Computed values

| compound | space group | case | functional | remark | highest-frequency Γ mode without LO–TO splitting [cm⁻¹] |
|---|---|---|---|---|---|
| SrAgAs | #109 | - | hybrid DFT (HSE06) | without LO-TO splitting | 194 |
| Y₃GaSe₂ | #71 | - | PET-MAD-S 1.6 (machine-learned potential) | without LO-TO splitting | 200 |
| SrMgAg4Sn2 | R-3m | - | SevenNet-l3i5 (machine-learned potential) | without LO-TO splitting | 237 |
| CuPbF6 | P-31c | - | SevenNet-0 (machine-learned potential) | without LO-TO splitting | 415 |
| Au3NO3Se | R3c | - | DFT (r2SCAN) | without LO-TO splitting | 796 |
| C₂₀H₂₀S₂ | #2 | under an applied pressure of 2 GPa | HSE06+D3(BJ) | without LO-TO splitting | 3250 |
| Fe₅Si₇ | #107 | - | MACE-MPA-0 (machine-learned potential) | without LO-TO splitting | 354 |
| SrMg3SiN4 | Cm | - | PET-OMat-S (machine-learned potential) | without LO-TO splitting | 840 |
| K₃Tl₂Br₅ | #139 | - | MACE-MPA-0 (machine-learned potential) | without LO-TO splitting | 141 |
| Ni₄Cu₃ | #139 | - | EAM (force field) | without LO-TO splitting | 276 |
| C₄Cl₃CoO₄Pb | #146 | - | PET-OMat-S+D3(BJ) (machine-learned potential) | without LO-TO splitting | 2112 |
| RbLiCuSe₂ | #119 | - | SevenNet-0 (machine-learned potential) | without LO-TO splitting | 343 |
| Pd₇AlGe₂ | #139 | - | PET-OMat-S (machine-learned potential) | without LO-TO splitting | 235 |
| Mg₆TiO₈ | #225 | uniaxial [001] strain of +2% | DFT (r2SCAN) | without LO-TO splitting | 668 |
| Lu5BiS4 | Immm | - | DFT (PBEsol) | without LO-TO splitting | 314 |
| Cu₈In₃Sn | #160 | - | PET-MAD-S 1.6 (machine-learned potential) | without LO-TO splitting | 282 |
| C₈H₁₂N₄ | #2 | - | rVV10 | without LO-TO splitting | 3067 |
| CaTaNO2 | P4mm | - | DFT (PBEsol) | without LO-TO splitting | 776 |
| IrCuAl | #74 | - | PET-OMAD-S (machine-learned potential) | without LO-TO splitting | 542 |
| ReMoPBi₃ | #8 | - | MACE-MPA-0 (machine-learned potential) | without LO-TO splitting | 268 |
| CaCoCu₄O₆ | #25 | - | PET-OMat-S (machine-learned potential) | without LO-TO splitting | 573 |
| Sr₂In | #189 | - | HSE12 | without LO-TO splitting | 121 |
| SnZnO₂ | #11 | - | MACE-MPA-0+D3(BJ) (machine-learned potential) | without LO-TO splitting | 545 |
| Mg₃SeTe₂ | #119 | - | PET-MAD-S 1.6 (machine-learned potential) | without LO-TO splitting | 305 |
| BaLuTe2Br | P4/mmm | - | PET-MAD-S 1.6 (machine-learned potential) | without LO-TO splitting | 218 |
| PtNiCu3Al5 | Cm | - | PET-OMat-S (machine-learned potential) | without LO-TO splitting | 389 |
| Ge₂N₂O | #36 | uniaxial [010] strain of +2% | DFT (PBEsol) | without LO-TO splitting | 882 |
| Sc₆NiZn₅ | #71 | - | PET-OMat-S (machine-learned potential) | without LO-TO splitting | 234 |
| La₃Rh₄Si₄ | #71 | - | PET-OMAD-S (machine-learned potential) | without LO-TO splitting | 377 |
| La₄RhLi₃ | #25 | - | DFT (r2SCAN) | without LO-TO splitting | 332 |
| La₃O₄At | #123 | - | PET-MAD-S 1.6 (machine-learned potential) | without LO-TO splitting | 481 |
| CdHgZn₂Te₄ | #8 | - | DFT (PBEsol) | without LO-TO splitting | 179 |